First-principles data

Compound; Space group; Theory; Result
EuDyCuS3; Pnma; DFT-r2SCAN; "europium 5d occupation number per atom 1.4; europium 4f occupation number per atom 6.9; occupied Eu 4f band center relative to the valence band maximum -0.07 eV; dysprosium 5d occupation number per atom 2.0; copper 3d occupation number per atom 9.7; occupied Cu 3d band center relative to the valence band maximum -3.24 eV"
Am4CeN5; R-3m; DFT-r2SCAN; "cerium 5d occupation number per atom 1.7; occupied Ce 5d band center relative to the Fermi level -2.81 eV; cerium 4f occupation number per atom 0.9; occupied Ce 4f band center relative to the Fermi level -1.66 eV; americium 6d occupation number per atom 1.4; occupied Am 6d band center relative to the Fermi level -2.60 eV"
Sn2Ga2Sc5; Cmce; DFT-r2SCAN; "scandium 3d occupation number per atom 1.8; occupied Sc 3d band center relative to the Fermi level -1.43 eV; gallium 4s occupation number per atom 1.2; occupied Ga 4s band center relative to the Fermi level -6.36 eV; gallium 4p occupation number per atom 2.8; occupied Ga 4p band center relative to the Fermi level -1.85 eV"
La2N2S; C2/c; DFT-r2SCAN; "lanthanum 5d occupation number per atom 1.5; occupied La 5d band center relative to the valence band maximum -3.61 eV; lanthanum 4f occupation number per atom 0.3; occupied La 4f band center relative to the valence band maximum -2.31 eV; nitrogen 2p occupation number per atom 3.5; occupied N 2p band center relative to the valence band maximum -4.51 eV"
Co4ScSb2; P4_2/mnm; DFT-r2SCAN; "antimony 5p occupation number per atom 3.9; occupied Sb 5p band center relative to the Fermi level -4.29 eV"
Al2GaSc3; P4/mmm; DFT-r2SCAN; "scandium 3d occupation number per atom 2.0; occupied Sc 3d band center relative to the Fermi level -1.95 eV; gallium 4s occupation number per atom 1.2; occupied Ga 4s band center relative to the Fermi level -6.87 eV; gallium 4p occupation number per atom 2.4; occupied Ga 4p band center relative to the Fermi level -2.77 eV"
IrAc4Br5; Immm; r²SCAN+rVV10; "bromine 4p occupation number per atom 5.3; occupied Br 4p band center relative to the Fermi level -5.29 eV"
Ni12Mg2P7; P-3; DFT-r2SCAN; "nickel 3d occupation number per atom 8.8; occupied Ni 3d band center relative to the Fermi level -2.66 eV; phosphorus 3p occupation number per atom 4.0; occupied P 3p band center relative to the Fermi level -5.54 eV"
Heusler PbMnRh2; -; DFT-r2SCAN; "lead 6p occupation number per atom 2.8; occupied Pb 6p band center relative to the Fermi level -4.26 eV"
Ca3Pd7P4; C2/m; DFT-r2SCAN; "palladium 4d occupation number per atom 9.3; occupied Pd 4d band center relative to the Fermi level -3.45 eV; phosphorus 3p occupation number per atom 4.0; occupied P 3p band center relative to the Fermi level -4.07 eV"
AlNiLa3; P4_2/mnm; DFT-r2SCAN; "lanthanum 5d occupation number per atom 2.4; occupied La 5d band center relative to the Fermi level -1.54 eV; lanthanum 4f occupation number per atom 0.2; occupied La 4f band center relative to the Fermi level -1.24 eV; nickel 3d occupation number per atom 8.8; occupied Ni 3d band center relative to the Fermi level -2.16 eV"
C17H13N3O2S; P-1; r²SCAN+rVV10; "nitrogen 2p occupation number per atom 3.5; occupied N 2p band center relative to the valence band maximum -3.68 eV; sulfur 3p occupation number per atom 3.9; occupied S 3p band center relative to the valence band maximum -2.34 eV"
Ti2I2BrCl; Pmn2_1; r²SCAN+U+rVV10; "titanium 3d occupation number per atom 2.7; occupied Ti 3d band center relative to the valence band maximum -1.11 eV; iodine 5p occupation number per atom 5.4; occupied I 5p band center relative to the valence band maximum -2.92 eV; bromine 4p occupation number per atom 5.5; occupied Br 4p band center relative to the valence band maximum -3.79 eV"
AuNi4Np; F-43m; DFT-r2SCAN; "gold 5d occupation number per atom 9.5; occupied Au 5d band center relative to the Fermi level -4.80 eV"
GaPd4Ca2Ge3; P-4m2; DFT-r2SCAN; "palladium 4d occupation number per atom 9.3; occupied Pd 4d band center relative to the Fermi level -3.67 eV; gallium 4s occupation number per atom 1.3; occupied Ga 4s band center relative to the Fermi level -6.46 eV; gallium 4p occupation number per atom 2.3; occupied Ga 4p band center relative to the Fermi level -3.14 eV"
LaIrAl11; C2/m; DFT-r2SCAN; "lanthanum 5d occupation number per atom 2.5; occupied La 5d band center relative to the Fermi level -2.77 eV; lanthanum 4f occupation number per atom 0.2; occupied La 4f band center relative to the Fermi level -1.28 eV; iridium 5d occupation number per atom 8.2; occupied Ir 5d band center relative to the Fermi level -3.85 eV"
AlFe9La2; Cmmm; DFT-r2SCAN; "aluminum 3p occupation number per atom 2.6; occupied Al 3p band center relative to the Fermi level -2.86 eV"
NpZn3Cs2F12; R-3m; r²SCAN+U; "cesium 5p occupation number per atom 6.0; occupied Cs 5p band center relative to the valence band maximum -6.84 eV; zinc 3d occupation number per atom 9.9; occupied Zn 3d band center relative to the valence band maximum -3.66 eV; neptunium 6d occupation number per atom 1.2; occupied Np 6d band center relative to the valence band maximum -4.99 eV"
BaBe2(BO3)2; C2/c; DFT-r2SCAN; "barium 5p occupation number per atom 5.9; occupied Ba 5p band center relative to the valence band maximum -10.13 eV; boron 2p occupation number per atom 1.1; occupied B 2p band center relative to the valence band maximum -4.42 eV; oxygen 2p occupation number per atom 5.0; occupied O 2p band center relative to the valence band maximum -2.79 eV"
Sn4Cu3O12; Im-3; DFT-r2SCAN; "oxygen 2p occupation number per atom 5.0; occupied O 2p band center relative to the Fermi level -3.74 eV"
Hf3Ga; Pm-3m; DFT-r2SCAN; "hafnium 5d occupation number per atom 3.1; occupied Hf 5d band center relative to the Fermi level -1.76 eV; gallium 4s occupation number per atom 1.1; occupied Ga 4s band center relative to the Fermi level -7.09 eV; gallium 4p occupation number per atom 2.5; occupied Ga 4p band center relative to the Fermi level -2.77 eV"
SrNiZnGa; R3m; DFT-r2SCAN; "gallium 4p occupation number per atom 3.2; occupied Ga 4p band center relative to the Fermi level -2.70 eV"
SrFe2As2; I4/mmm; DFT-r2SCAN; "iron 3d occupation number per atom 6.7; occupied Fe 3d band center relative to the Fermi level -2.99 eV; arsenic 4s occupation number per atom 1.7; occupied As 4s band center relative to the Fermi level -11.57 eV; arsenic 4p occupation number per atom 4.3; occupied As 4p band center relative to the Fermi level -3.52 eV"
Bi9LaBa10O30; P-1; DFT-r2SCAN; "barium 5p occupation number per atom 5.9; occupied Ba 5p band center relative to the valence band maximum -11.93 eV; lanthanum 5d occupation number per atom 1.3; occupied La 5d band center relative to the valence band maximum -3.37 eV; lanthanum 4f occupation number per atom 0.3; occupied La 4f band center relative to the valence band maximum -2.41 eV"